formula & symmetry & system & functional & result \\
\hline
NiSn(SO4)2 & C2/m & 119Sn Mössbauer spectrum & r2SCAN meta-GGA & Sn isomer shift relative to CaSnO₃ or SnO₂ 4.67 mm/s; ΔE_Q(Sn) 0.64 mm/s; principal component of the electric field gradient at the tin site -7.68 ×10²¹ V/m²; quadrupole asymmetry parameter for tin 0.06 \\
SrMg₂Zn₂Sn₂ & R-3m, #166 & recoil-free γ-ray resonance absorption by tin-119 & r2SCAN meta-GGA & Sn isomer shift relative to CaSnO₃ or SnO₂ 1.98 mm/s; ΔE_Q(Sn) 0.44 mm/s; principal component of the electric field gradient at the tin site -5.28 ×10²¹ V/m²; quadrupole asymmetry parameter for tin 0.00 \\
InSnBr₂Cl & Imm2, #44 & recoil-free γ-ray resonance absorption by tin-119 & r²SCAN+rVV10 & Sn isomer shift relative to CaSnO₃ or SnO₂ 3.83 mm/s; ΔE_Q(Sn) 1.72 mm/s; principal component of the electric field gradient at the tin site -20.6 ×10²¹ V/m²; quadrupole asymmetry parameter for tin 0.14 \\
ZrRuSn & P4/nmm, #129 & recoil-free γ-ray resonance absorption by tin-119 & r2SCAN meta-GGA & Sn isomer shift relative to CaSnO₃ or SnO₂ 1.67 mm/s; ΔE_Q(Sn) 0.37 mm/s; principal component of the electric field gradient at the tin site -4.48 ×10²¹ V/m²; quadrupole asymmetry parameter for tin 0.00 \\
La₂YSnC & P4/mmm, #123 & recoil-free γ-ray resonance absorption by tin-119 & r2SCAN meta-GGA & Sn isomer shift relative to CaSnO₃ or SnO₂ 1.77 mm/s; ΔE_Q(Sn) 0.57 mm/s; principal component of the electric field gradient at the tin site -6.93 ×10²¹ V/m²; quadrupole asymmetry parameter for tin 0.00 \\
InPuSn₂Cl₈ & P-1, #2 & recoil-free γ-ray resonance absorption by tin-119 & r2SCAN meta-GGA & Sn isomer shift relative to CaSnO₃ or SnO₂ 3.95 mm/s; ΔE_Q(Sn) 1.26 mm/s; principal component of the electric field gradient at the tin site -15.0 ×10²¹ V/m²; quadrupole asymmetry parameter for tin 0.27 \\
RaSn₂Cl₆ & C2/m, #12 & recoil-free γ-ray resonance absorption by tin-119 & r²SCAN+rVV10 & Sn isomer shift relative to CaSnO₃ or SnO₂ 3.74 mm/s; ΔE_Q(Sn) 1.21 mm/s; principal component of the electric field gradient at the tin site -14.6 ×10²¹ V/m²; quadrupole asymmetry parameter for tin 0.02 \\
K3NpSn2S6 & C2/m & 119Sn Mössbauer spectrum & r²SCAN+rVV10 & Sn isomer shift relative to CaSnO₃ or SnO₂ 3.40 mm/s; ΔE_Q(Sn) 0.01 mm/s; principal component of the electric field gradient at the tin site -0.128 ×10²¹ V/m²; quadrupole asymmetry parameter for tin 0.78 \\
Mg5In12Sn2 & C2/m & 119Sn Mössbauer spectrum & r2SCAN meta-GGA & Sn isomer shift relative to CaSnO₃ or SnO₂ 2.69 mm/s; ΔE_Q(Sn) -0.27 mm/s; principal component of the electric field gradient at the tin site 3.21 ×10²¹ V/m²; quadrupole asymmetry parameter for tin 0.18 \\
Sc₂Ni₂Sn & P4/mbm, #127 & recoil-free γ-ray resonance absorption by tin-119 & r2SCAN meta-GGA & Sn isomer shift relative to CaSnO₃ or SnO₂ 1.64 mm/s; ΔE_Q(Sn) -1.13 mm/s; principal component of the electric field gradient at the tin site 13.6 ×10²¹ V/m²; quadrupole asymmetry parameter for tin 0.00 \\
Sr₂Pd₄SnAs₃ & P-4m2, #115 & recoil-free γ-ray resonance absorption by tin-119 & r2SCAN meta-GGA & Sn isomer shift relative to CaSnO₃ or SnO₂ 2.10 mm/s; ΔE_Q(Sn) 1.63 mm/s; principal component of the electric field gradient at the tin site -19.7 ×10²¹ V/m²; quadrupole asymmetry parameter for tin 0.00 \\
Mg₆AgSn & P4/mmm, #123 & recoil-free γ-ray resonance absorption by tin-119 & r2SCAN meta-GGA & Sn isomer shift relative to CaSnO₃ or SnO₂ 2.08 mm/s; ΔE_Q(Sn) -0.62 mm/s; principal component of the electric field gradient at the tin site 7.45 ×10²¹ V/m²; quadrupole asymmetry parameter for tin 0.00 \\
Ca₈AuSn₂ & C2/m, #12 & recoil-free γ-ray resonance absorption by tin-119 & r2SCAN meta-GGA & Sn isomer shift relative to CaSnO₃ or SnO₂ 1.84 mm/s; ΔE_Q(Sn) -0.52 mm/s; principal component of the electric field gradient at the tin site 5.75 ×10²¹ V/m²; quadrupole asymmetry parameter for tin 0.79 \\
Mg3Ag3Sn & P63/m & 119Sn Mössbauer spectrum & r2SCAN meta-GGA & Sn isomer shift relative to CaSnO₃ or SnO₂ 2.11 mm/s; ΔE_Q(Sn) 0.57 mm/s; principal component of the electric field gradient at the tin site -6.90 ×10²¹ V/m²; quadrupole asymmetry parameter for tin 0.00 \\
Tl₂CeSnTe₄ & P2/m, #10 & recoil-free γ-ray resonance absorption by tin-119 & r²SCAN+rVV10 & Sn isomer shift relative to CaSnO₃ or SnO₂ 3.13 mm/s; ΔE_Q(Sn) -0.31 mm/s; principal component of the electric field gradient at the tin site 3.67 ×10²¹ V/m²; quadrupole asymmetry parameter for tin 0.24 \\
InSn₂ & I4/mmm, #139 & recoil-free γ-ray resonance absorption by tin-119 & r2SCAN meta-GGA & Sn isomer shift relative to CaSnO₃ or SnO₂ 2.93 mm/s; ΔE_Q(Sn) 0.16 mm/s; principal component of the electric field gradient at the tin site -1.92 ×10²¹ V/m²; quadrupole asymmetry parameter for tin 0.00 \\
Ti₄CuSnN₂ & P-6m2, #187 & recoil-free γ-ray resonance absorption by tin-119 & r2SCAN meta-GGA & Sn isomer shift relative to CaSnO₃ or SnO₂ 1.95 mm/s; ΔE_Q(Sn) 2.26 mm/s; principal component of the electric field gradient at the tin site -27.3 ×10²¹ V/m²; quadrupole asymmetry parameter for tin 0.00 \\
ScAu₂Sn & Fm-3m, #225 & recoil-free γ-ray resonance absorption by tin-119 & r2SCAN meta-GGA & Sn isomer shift relative to CaSnO₃ or SnO₂ 1.95 mm/s; ΔE_Q(Sn) 0.00 mm/s \\
BaSrSn4 & F-43m & 119Sn Mössbauer spectrum & r2SCAN meta-GGA & Sn isomer shift relative to CaSnO₃ or SnO₂ 2.45 mm/s; ΔE_Q(Sn) -0.86 mm/s; principal component of the electric field gradient at the tin site 10.3 ×10²¹ V/m²; quadrupole asymmetry parameter for tin 0.00 \\
La₄SnSb₂Te & I-4m2, #119 & recoil-free γ-ray resonance absorption by tin-119 & r²SCAN+rVV10 & Sn isomer shift relative to CaSnO₃ or SnO₂ 2.03 mm/s; ΔE_Q(Sn) 0.25 mm/s; principal component of the electric field gradient at the tin site -3.05 ×10²¹ V/m²; quadrupole asymmetry parameter for tin 0.00 \\
Ag5Ga4Sn & C2/m & 119Sn Mössbauer spectrum & r2SCAN meta-GGA & Sn isomer shift relative to CaSnO₃ or SnO₂ 2.55 mm/s; ΔE_Q(Sn) 0.92 mm/s; principal component of the electric field gradient at the tin site -10.4 ×10²¹ V/m²; quadrupole asymmetry parameter for tin 0.64 \\
La2Zn3Sn & Fmmm & 119Sn Mössbauer spectrum & r2SCAN meta-GGA & Sn isomer shift relative to CaSnO₃ or SnO₂ 1.79 mm/s; ΔE_Q(Sn) 0.28 mm/s; principal component of the electric field gradient at the tin site -3.32 ×10²¹ V/m²; quadrupole asymmetry parameter for tin 0.25 \\
K₄Sr₂SnP₄ & Cc, #9 & recoil-free γ-ray resonance absorption by tin-119 & r²SCAN+rVV10 & Sn isomer shift relative to CaSnO₃ or SnO₂ 1.47 mm/s; ΔE_Q(Sn) 0.32 mm/s; principal component of the electric field gradient at the tin site -3.54 ×10²¹ V/m²; quadrupole asymmetry parameter for tin 0.74 \\
BaAuIn2Sn & Imm2 & 119Sn Mössbauer spectrum & r2SCAN meta-GGA & Sn isomer shift relative to CaSnO₃ or SnO₂ 2.20 mm/s; ΔE_Q(Sn) 1.03 mm/s; principal component of the electric field gradient at the tin site -11.5 ×10²¹ V/m²; quadrupole asymmetry parameter for tin 0.72 \\